HISS predicts that V4O2HF7 (space group P1) (remark: doubtful: the cell and its end members may not have kept one structure) has an energy of mixing from V2OF4 and V2OH4 in the C2/c structure of -41.51 meV/atom.